DFT results

Calculations on CdTiGa₂ (space group P4/mmm, tetragonal) with optB88-vdW yield a density of states N(E) averaged over approximately EF ± 0.2 eV of 0.380 states/eV per atom and a mean Fermi speed of 5.595 10⁵ m/s.
With r²SCAN, we obtain for Fe7Ni2 (space group P-3m1) a density of states N(E) averaged over approximately EF ± 0.2 eV of 0.645 states/eV per atom, a spin polarization near EF of -54.94 %, a GH of 87.93 GPa, a VRH Young's modulus of 227.1 GPa, a stiffness matrix element C11 of 327.1 GPa and a stiffness matrix element C12 of 136.4 GPa.
Calculations on Ba₂Au₃ (space group R-3m, rhombohedral) with HSE06 yield a density of states N(E) averaged over approximately EF ± 0.2 eV of 0.434 states/eV per atom.
Calculations on Ba2CoWO6 (space group Fm-3m) with r²SCAN yield a density of states N(E) averaged over approximately EF ± 0.2 eV of 0.503 states/eV per atom, a spin polarization near EF of -100 %, a GH of 43.44 GPa, a VRH Young's modulus of 118.5 GPa, a stiffness matrix element C11 of 161.5 GPa and a stiffness matrix element C12 of 136.7 GPa.
Calculations on Ga2AlP3 (space group F222) with PBEsol yield a density of states N(E) averaged over approximately EF ± 0.2 eV of 0.324 states/eV per atom.
With r²SCAN, we obtain for Sc₄SiGeSe₂ (space group P2/m, monoclinic) (on the lattice of Sc4SiGeS2) a density of states N(E) averaged over approximately EF ± 0.2 eV of 0.185 states/eV per atom.
Calculations on Sn4Zr4CN (space group C2/m) with PBEsol yield a density of states N(E) averaged over approximately EF ± 0.2 eV of 0.816 states/eV per atom.
With r²SCAN, we obtain for Nb₂VCr (space group P4/mmm, tetragonal) a density of states N(E) averaged over approximately EF ± 0.2 eV of 1.389 states/eV per atom, a mean Fermi speed of 3.995 10⁵ m/s, a stiffness matrix element C11 of 285.8 GPa, a stiffness matrix element C12 of 155.9 GPa, a stiffness matrix element C13 of 143.0 GPa and a stiffness matrix element C33 of 277.9 GPa.